Computed values

- Zr$_3$Se$_4$ in Cmmm: r²SCAN elastic tensor component C$_{11}$ 129 GPa, elastic tensor component C$_{12}$ 28.1 GPa, elastic tensor component C$_{13}$ 92.2 GPa, elastic tensor component C$_{22}$ 231 GPa, elastic tensor component C$_{23}$ 18.3 GPa, elastic tensor component C$_{33}$ 140 GPa
- C7H12N2O3 in P-1: r2SCAN+rVV10 elastic tensor component C$_{11}$ 22.6 GPa, elastic tensor component C$_{12}$ 10.5 GPa, elastic tensor component C$_{13}$ 9.5 GPa, elastic tensor component C$_{22}$ 23.2 GPa, elastic tensor component C$_{23}$ 12.5 GPa, elastic tensor component C$_{33}$ 23.9 GPa
- La5O2NS4 in C2/m: r²SCAN elastic tensor component C$_{11}$ 145 GPa, elastic tensor component C$_{12}$ 60.0 GPa, elastic tensor component C$_{13}$ 50.2 GPa, elastic tensor component C$_{22}$ 149 GPa, elastic tensor component C$_{23}$ 61.4 GPa, elastic tensor component C$_{33}$ 111 GPa
- Sr2CaP4 in Fdd2: r2SCAN+rVV10 elastic tensor component C$_{44}$ 33.0 GPa, elastic tensor component C$_{55}$ 27.0 GPa, elastic tensor component C$_{66}$ 32.8 GPa
- GaTeSe$_2$ in P1: r2SCAN+rVV10 elastic tensor component C$_{45}$ 2.0 GPa, elastic tensor component C$_{46}$ -0.8 GPa, elastic tensor component C$_{56}$ -2.5 GPa
- C$_6$H$_8$CdN$_{10}$O$_4$ in C2/c: r2SCAN+rVV10 elastic tensor component C$_{11}$ 66.4 GPa, elastic tensor component C$_{12}$ 22.5 GPa, elastic tensor component C$_{13}$ 18.9 GPa, elastic tensor component C$_{22}$ 28.6 GPa, elastic tensor component C$_{23}$ 15.1 GPa, elastic tensor component C$_{33}$ 18.9 GPa
- SrGeMoO5 in C2/c: r2SCAN+U (remark: elastically unstable) elastic tensor component C$_{46}$ 18.4 GPa
- Sr3Al2TaO9 in P-3m1: r²SCAN elastic tensor component C$_{11}$ 330 GPa, elastic tensor component C$_{12}$ 111 GPa, elastic tensor component C$_{13}$ 98.4 GPa, elastic tensor component C$_{33}$ 343 GPa, elastic tensor component C$_{44}$ 104 GPa, elastic tensor component C$_{14}$ 13.9 GPa
- Ba$_2$ZnInN in P2$_1$/m: r2SCAN+rVV10 elastic tensor component C$_{11}$ 51.9 GPa, elastic tensor component C$_{12}$ 23.4 GPa, elastic tensor component C$_{13}$ 31.8 GPa, elastic tensor component C$_{22}$ 54.7 GPa, elastic tensor component C$_{23}$ 27.2 GPa, elastic tensor component C$_{33}$ 42.0 GPa
- YbCuGa$_3$ in C2/m: r²SCAN elastic tensor component C$_{46}$ -0.1 GPa
- Ba4Te3F2 in C2/m: r2SCAN+rVV10 elastic tensor component C$_{46}$ 2.8 GPa
- Y$_4$PtTe$_3$ in Cmmm: r2SCAN+rVV10 elastic tensor component C$_{44}$ 21.6 GPa, elastic tensor component C$_{55}$ 57.6 GPa, elastic tensor component C$_{66}$ 26.4 GPa
- antiperovskite Sr$_3$PbO in Pm-3m: r2SCAN+rVV10 elastic tensor component C$_{11}$ 99.1 GPa, elastic tensor component C$_{12}$ 23.5 GPa, elastic tensor component C$_{44}$ 42.5 GPa
- Y$_4$Fe$_3$Al$_{16}$ in P4/mmm: r²SCAN elastic tensor component C$_{11}$ 170 GPa, elastic tensor component C$_{12}$ 52.7 GPa, elastic tensor component C$_{13}$ 39.8 GPa, elastic tensor component C$_{33}$ 191 GPa, elastic tensor component C$_{44}$ 63.6 GPa, elastic tensor component C$_{66}$ 79.8 GPa
- MgFe$_2$B$_4$ in Immm: r²SCAN elastic tensor component C$_{11}$ 525 GPa, elastic tensor component C$_{12}$ 81.3 GPa, elastic tensor component C$_{13}$ 68.8 GPa, elastic tensor component C$_{22}$ 330 GPa, elastic tensor component C$_{23}$ 102 GPa, elastic tensor component C$_{33}$ 441 GPa
- YFe$_3$ in R-3m: r²SCAN elastic tensor component C$_{11}$ 184 GPa, elastic tensor component C$_{12}$ 73.2 GPa, elastic tensor component C$_{13}$ 64.6 GPa, elastic tensor component C$_{33}$ 212 GPa, elastic tensor component C$_{44}$ 49.6 GPa, elastic tensor component C$_{14}$ 6.2 GPa
- Pd2Zn3Si in Fd-3m: r²SCAN elastic tensor component C$_{11}$ 209 GPa, elastic tensor component C$_{12}$ 102 GPa, elastic tensor component C$_{44}$ 43.0 GPa
- Ga<sub>2</sub>Ni<sub>3</sub>Tb in P6/mmm: r²SCAN elastic tensor component C$_{11}$ 216 GPa, elastic tensor component C$_{12}$ 88.9 GPa, elastic tensor component C$_{13}$ 98.7 GPa, elastic tensor component C$_{33}$ 260 GPa, elastic tensor component C$_{44}$ 63.1 GPa
- Mg$_5$Au$_3$In in P6$_3$/mcm: r²SCAN elastic tensor component C$_{11}$ 117 GPa, elastic tensor component C$_{12}$ 78.7 GPa, elastic tensor component C$_{13}$ 37.0 GPa, elastic tensor component C$_{33}$ 117 GPa, elastic tensor component C$_{44}$ 9.2 GPa
- Fe$_8$Ge$_2$B$_3$ in Pmmn: r²SCAN elastic tensor component C$_{44}$ 88.6 GPa, elastic tensor component C$_{55}$ 119 GPa, elastic tensor component C$_{66}$ 126 GPa
- NH$_4$CH$_2$O$_2$N in Ibam: r2SCAN+rVV10 (remark: elastically unstable) elastic tensor component C$_{11}$ 57.7 GPa, elastic tensor component C$_{12}$ 21.3 GPa, elastic tensor component C$_{13}$ 18.2 GPa, elastic tensor component C$_{22}$ 66.3 GPa, elastic tensor component C$_{23}$ 15.0 GPa, elastic tensor component C$_{33}$ 28.8 GPa
- Pd$_8$Al$_2$S in C2/m: r²SCAN elastic tensor component C$_{11}$ 173 GPa, elastic tensor component C$_{12}$ 131 GPa, elastic tensor component C$_{13}$ 133 GPa, elastic tensor component C$_{22}$ 230 GPa, elastic tensor component C$_{23}$ 141 GPa, elastic tensor component C$_{33}$ 224 GPa
- ScTa$_3$Fe$_8$ in R3m: r²SCAN elastic tensor component C$_{11}$ 315 GPa, elastic tensor component C$_{12}$ 116 GPa, elastic tensor component C$_{13}$ 98.5 GPa, elastic tensor component C$_{33}$ 327 GPa, elastic tensor component C$_{44}$ 96.1 GPa, elastic tensor component C$_{14}$ -16.6 GPa
- Y$_2$GaSi$_3$ in Imm2: r²SCAN elastic tensor component C$_{44}$ 38.3 GPa, elastic tensor component C$_{55}$ 48.9 GPa, elastic tensor component C$_{66}$ 44.7 GPa
- CaLa$_2$Pd$_4$Ge$_3$ in P-4m2: r²SCAN elastic tensor component C$_{11}$ 128 GPa, elastic tensor component C$_{12}$ 65.6 GPa, elastic tensor component C$_{13}$ 79.5 GPa, elastic tensor component C$_{33}$ 113 GPa, elastic tensor component C$_{44}$ 17.6 GPa, elastic tensor component C$_{66}$ 31.2 GPa
- Sr$_3$Au$_5$ in Cmcm: r²SCAN elastic tensor component C$_{44}$ 19.8 GPa, elastic tensor component C$_{55}$ 23.9 GPa, elastic tensor component C$_{66}$ 19.7 GPa
- Ba2SnS5 in P21/c: r2SCAN+rVV10 elastic tensor component C$_{46}$ 0.3 GPa
- Ca$_2$Ru$_2$Ge$_2$C in C2/m: r²SCAN elastic tensor component C$_{11}$ 189 GPa, elastic tensor component C$_{12}$ 56.2 GPa, elastic tensor component C$_{13}$ 36.8 GPa, elastic tensor component C$_{22}$ 172 GPa, elastic tensor component C$_{23}$ 58.5 GPa, elastic tensor component C$_{33}$ 139 GPa
- Sc$_5$Mn in C2/m: r²SCAN elastic tensor component C$_{11}$ 101 GPa, elastic tensor component C$_{12}$ 34.3 GPa, elastic tensor component C$_{13}$ 35.2 GPa, elastic tensor component C$_{22}$ 89.6 GPa, elastic tensor component C$_{23}$ 45.2 GPa, elastic tensor component C$_{33}$ 94.7 GPa
- CsBrF4 in Immm: r²SCAN elastic tensor component C$_{44}$ 1.0 GPa, elastic tensor component C$_{55}$ 7.1 GPa, elastic tensor component C$_{66}$ 3.9 GPa
- Y4RhTe2Se in P2/m: r2SCAN+rVV10 elastic tensor component C$_{46}$ 15.6 GPa
- Ti$_2$Pt$_2$Au in P4/mbm: r²SCAN elastic tensor component C$_{11}$ 237 GPa, elastic tensor component C$_{12}$ 172 GPa, elastic tensor component C$_{13}$ 170 GPa, elastic tensor component C$_{33}$ 188 GPa, elastic tensor component C$_{44}$ 68.4 GPa, elastic tensor component C$_{66}$ 72.1 GPa